DFT results

Q: What does DFT (r2SCAN) give for TlHgInBr5Cl (space group P1)?
A: The bulk modulus B is 14 GPa.

Q: What does hybrid DFT (HSE06) give for PdNi2Ge2Si (space group P4mm)?
A: The bulk modulus B is 144 GPa.

Q: What does DFT-PBEsol give for TaV2Ge6 (space group C222)?
A: The bulk modulus B is 155 GPa.

Task: estimate the HSEsol result for Cs2PdSe2 (space group Immm).
Answer: bulk modulus B 30 GPa

Q: What does DFT-PBEsol give for CrAsTe (space group Pca21)?
A: The bulk modulus B is 88 GPa.

Q: What does DFT-PBEsol give for Cd2Zn2S3Se (space group Cm)?
A: The bulk modulus B is 66 GPa.

Task: estimate the SevenNet-0 (machine-learned potential) result for Ti4TaV3N4 (space group I4mm).
Answer: bulk modulus B 189 GPa

Task: estimate the SevenNet-0 (machine-learned potential) result for Ba2MgF6 (space group P-3m1).
Answer: bulk modulus B 69 GPa

Q: What does DFT-PBEsol give for Pb4SSeTe2 (space group C2/m)?
A: The bulk modulus B is 50 GPa.

Task: estimate the DFT-PBEsol result for Zn3Se2S (space group I-4m2).
Answer: bulk modulus B 70 GPa

Q: What does PET-OMat-S (machine-learned potential) give for PtIn5 (space group I4/mcm)?
A: The bulk modulus B is 53 GPa.

Task: estimate the SevenNet-0 (machine-learned potential) result for LaY5Sn3N2 (space group Imm2).
Answer: bulk modulus B 65 GPa

Task: estimate the HSE12s result for YRu2Zn2C (space group P4/mmm).
Answer: bulk modulus B 170 GPa

Q: What does DFT-PBEsol give for MgAl2Se2S2 (space group C2)?
A: The bulk modulus B is 41 GPa.

Q: What does PET-OMat-S (machine-learned potential) give for Hf8Co4Sn3Sb (space group Cm)?
A: The bulk modulus B is 112 GPa.

Q: What does MACE-MPA-0 (machine-learned potential) give for In2Ti2O7 (space group C2/m)?
A: The bulk modulus B is 121 GPa.

Task: estimate the rVV10 result for VS2 (space group R3m).
Answer: bulk modulus B 50 GPa

Q: What does PET-OMAD-S (machine-learned potential) give for K4Cd2PbSn (space group Amm2)?
A: The bulk modulus B is 13 GPa.

Q: What does r²SCAN+D3(BJ) give for HfCl2Br2 (space group P2/c)?
A: The bulk modulus B is 12 GPa.

Q: What does MACE-MPA-0 (machine-learned potential) give for MnCo2Sn (space group P4/mmm)?
A: The bulk modulus B is 179 GPa.

Task: estimate the DFT-PBEsol result for Ta6Mo2W3Co (space group Immm).
Answer: bulk modulus B 252 GPa

Q: What does PET-OMat-S+D3(BJ) (machine-learned potential) give for Cs2InBr2Cl3 (space group Fmm2)?
A: The bulk modulus B is 10 GPa.

Q: What does SevenNet-l3i5 (machine-learned potential) give for Y7In2Se3 (space group C2/m)?
A: The bulk modulus B is 53 GPa.

Task: estimate the DFT-PBEsol result for Ta2MoWIr6Co6 (space group Imm2).
Answer: bulk modulus B 324 GPa